Relaxed structures from a DFT study of Mo on Al's site in Al8SbAs7 (F-43m)

They can include metastable forms and reference structures, such as a clean host or a free molecule. Learned potentials proposed many of the starting structures, and made any amorphous part.

A periodic cell (Al31As28MoSb4, charge -3), relaxed in DD-RSH-CAM with forces of up to 0.18 eV/Å left:
64
Lattice="0 11.485 0 -11.485 0 0 0 0 11.485" pbc="T T T"
As -2.882 2.865 0.003
As -0.102 5.782 0.05
As -8.62 8.604 0.003
As -2.821 8.664 0.018
As -5.703 11.384 0.05
Sb -11.225 0.26 0.058
Sb -5.862 5.624 0.219
Mo -9.301 2.184 0.756
Al -4.31 1.423 1.444
Al -10.063 7.175 1.444
Al -1.35 10.136 1.418
Al -1.436 4.281 1.504
Al -4.245 7.241 1.493
Al -7.205 10.05 1.504
Al -7.521 3.965 1.823
As -8.658 0.208 2.628
As -11.277 2.828 2.628
As -2.825 0.021 2.861
As -2.887 5.748 2.909
As -5.737 8.599 2.909
As -11.464 8.66 2.861
As -5.676 2.827 2.978
As -8.658 5.81 2.978
Al -7.283 1.431 4.226
Al -1.294 1.519 4.169
Al -10.054 4.203 4.226
Al -1.478 7.26 4.244
Al -4.226 10.007 4.245
Al -9.967 10.192 4.169
Al -4.304 4.312 4.375
Al -7.173 7.182 4.376
As -11.473 0.013 5.685
As -2.821 2.842 5.699
As -8.619 2.867 5.749
As -8.644 8.664 5.699
As -5.79 5.695 5.811
Sb -0.019 5.744 5.768
As -2.885 8.6 5.761
Sb -5.741 11.466 5.768
Al -1.426 10.06 7.145
Al -10.068 1.418 7.169
Al -4.341 7.144 7.201
Al -4.262 1.536 7.254
Al -7.226 4.26 7.312
Al -1.56 4.258 7.251
Al -9.95 7.223 7.254
Al -7.228 9.925 7.251
As -0.113 2.807 8.569
As -0.052 8.577 8.592
As -8.678 11.373 8.568
As -2.908 11.434 8.592
As -5.859 2.701 8.713
As -8.785 5.627 8.713
As -2.965 5.7 8.677
As -5.785 8.521 8.677
Al -1.517 1.396 10.018
Al -4.406 4.182 10.044
Al -7.304 7.08 10.044
Al -1.492 7.162 10.05
Al -10.09 9.968 10.018
Al -4.323 9.993 10.05
Al -7.623 1.033 10.478
Al -10.454 3.86 10.48
As -7.99 3.497 10.868

A periodic cell (Al31As28MoSb4, charge -1), relaxed in DD-RSH-CAM:
64
Lattice="0 11.485 0 -11.485 0 0 0 0 11.485" pbc="T T T"
Sb -11.46 0.026 0.026
Al -4.329 1.418 1.422
Al -1.447 4.288 1.44
Al -10.068 7.157 1.422
Al -7.199 10.039 1.439
Mo -9.966 1.52 1.509
Al -7.244 4.242 1.467
Al -4.248 7.238 1.485
Al -1.494 9.992 1.468
As -5.752 2.862 2.861
As -0.023 2.856 2.874
As -8.624 5.734 2.861
As -2.886 5.735 2.862
As -5.751 8.601 2.862
As -0.006 8.602 2.859
As -8.63 11.463 2.874
As -2.884 11.48 2.859
Al -7.257 1.473 4.24
Al -10.013 4.229 4.239
Al -1.501 7.227 4.239
Al -4.26 9.985 4.239
Al -1.454 1.436 4.304
Al -4.326 4.296 4.296
Al -7.19 7.16 4.296
Al -10.05 10.033 4.304
Sb -5.739 0.001 5.741
As -8.625 2.861 5.742
As -2.887 2.87 5.733
As -5.754 5.732 5.731
Sb 0 5.747 5.741
As -8.616 8.599 5.733
As -2.882 8.604 5.739
As -0.012 11.474 5.727
Al -10.069 1.417 7.165
Al -4.251 1.492 7.234
Al -1.498 4.241 7.225
Al -7.189 4.298 7.164
Al -9.995 7.235 7.234
Al -4.323 7.163 7.166
Al -7.245 9.988 7.225
Al -1.439 10.047 7.163
As -5.751 2.866 8.599
As -0.008 2.862 8.602
As -8.62 5.735 8.599
As -2.879 5.74 8.605
As -5.746 8.607 8.605
As -0.015 8.606 8.604
As -8.624 11.478 8.602
As -2.88 11.471 8.604
Al -7.188 1.434 10.037
Al -1.496 1.472 9.996
Al -4.261 4.239 9.986
Al -10.052 4.298 10.037
Al -7.247 7.225 9.986
Al -1.437 7.162 10.049
Al -10.015 9.99 9.996
Al -4.324 10.05 10.049
As -8.603 2.883 11.443
As -2.886 2.861 11.48
Sb -5.737 5.748 11.479
As -0.013 5.723 11.475
As -8.625 8.6 11.48
As -2.875 8.611 11.463
As -5.763 11.473 11.475

A periodic cell (Al31As28MoSb4, charge -1, net moment 4 μB), relaxed in DD-RSH-CAM with forces of up to 0.14 eV/Å left:
64
Lattice="0 11.485 0 -11.485 0 0 0 0 11.485" pbc="T T T"
Sb -11.44 0.046 0.048
Al -4.321 1.419 1.421
Al -7.26 4.226 1.434
Al -1.475 4.331 1.433
Al -10.067 7.165 1.421
Al -7.155 10.011 1.433
Al -4.25 7.237 1.475
Al -1.477 10.009 1.482
Mo -9.898 1.589 1.619
As -5.767 2.854 2.848
As -8.632 5.719 2.847
As -0.168 2.913 2.9
As -2.911 5.748 2.861
As -5.738 8.575 2.861
As -0.009 8.599 2.869
As -8.573 11.318 2.9
As -2.887 11.477 2.869
Al -7.262 1.44 4.216
Al -10.046 4.224 4.216
Al -1.513 7.222 4.24
Al -4.264 9.973 4.24
Al -1.471 1.435 4.315
Al -4.335 4.291 4.295
Al -7.195 7.151 4.295
Al -10.051 10.015 4.315
As -8.639 2.847 5.709
As -2.907 2.862 5.742
As -5.758 5.728 5.731
Sb -0.008 5.745 5.743
As -8.624 8.58 5.742
Sb -5.741 11.478 5.743
As -0.005 11.481 5.716
As -2.873 8.613 5.751
Al -10.068 1.419 7.167
Al -4.253 1.49 7.238
Al -1.512 4.237 7.222
Al -7.199 4.287 7.151
Al -9.996 7.234 7.237
Al -4.323 7.163 7.167
Al -7.249 9.974 7.222
Al -1.427 10.059 7.167
As -5.752 2.859 8.581
As -0.007 2.872 8.601
As -8.627 5.734 8.581
As -2.875 5.747 8.611
As -5.739 8.611 8.611
As -0.005 8.625 8.617
As -8.614 11.479 8.601
As -2.861 11.481 8.617
Al -7.173 1.439 10.031
Al -1.475 1.489 10.016
Al -4.271 4.237 9.971
Al -10.047 4.313 10.031
Al -7.249 7.215 9.971
Al -9.997 10.011 10.016
Al -1.432 7.174 10.053
Al -4.312 10.054 10.053
As -8.578 2.909 11.344
As -2.89 2.876 11.477
Sb -5.74 5.746 11.473
As -0.01 5.73 11.475
As -8.61 8.596 11.477
As -2.863 8.623 11.475
As -5.756 11.476 11.475

A periodic cell (Al31As28MoSb4, charge -2, net moment 3 μB), relaxed in DD-RSH-CAM:
64
Lattice="0 11.485 0 -11.485 0 0 0 0 11.485" pbc="T T T"
As -2.883 8.602 0
Sb -11.323 0.163 0.14
Sb -5.935 5.551 0.184
Al -4.296 1.419 1.421
Al -1.448 4.284 1.426
Al -10.067 7.191 1.421
Al -4.314 7.172 1.432
Al -7.202 10.038 1.426
Al -1.446 10.04 1.43
Mo -9.641 1.845 1.618
Al -7.607 3.879 1.734
As -0.025 8.614 2.849
As -2.872 11.461 2.849
As -5.668 2.838 2.881
As -0.088 2.848 2.913
As -8.648 5.819 2.881
As -2.876 5.75 2.851
As -5.736 8.61 2.85
As -8.639 11.398 2.913
Al -7.314 1.54 4.144
Al -9.946 4.172 4.144
Al -1.49 7.219 4.249
Al -4.267 9.996 4.249
Al -1.48 1.413 4.319
Al -4.292 4.299 4.29
Al -7.187 7.194 4.291
Al -10.074 10.007 4.319
Sb -5.778 0.025 5.714
As -8.61 2.876 5.749
As -2.886 2.869 5.733
Sb -11.461 5.708 5.714
As -5.745 5.741 5.717
As -8.618 8.6 5.733
As -2.883 8.603 5.741
As -0.02 11.466 5.737
Al -10.057 1.429 7.154
Al -4.237 1.476 7.218
Al -7.181 4.306 7.166
Al -1.524 4.26 7.217
Al -10.01 7.249 7.218
Al -4.324 7.163 7.179
Al -7.226 9.962 7.217
Al -1.449 10.037 7.184
As -5.706 2.877 8.565
As -0.038 2.858 8.566
As -2.91 5.731 8.636
As -8.61 5.78 8.565
As -5.755 8.576 8.636
As -0.013 8.626 8.633
As -8.628 11.448 8.566
As -2.86 11.473 8.633
Al -7.145 1.396 9.922
Al -10.09 4.341 9.922
Al -1.438 1.454 10.034
Al -10.031 10.048 10.034
Al -4.333 4.275 10.055
Al -7.211 7.153 10.055
Al -1.456 7.167 10.052
Al -4.318 10.03 10.052
As -8.534 2.952 11.11
As -2.877 2.861 11.457
As -0.003 5.725 11.463
As -8.625 8.609 11.457
As -5.761 11.483 11.463
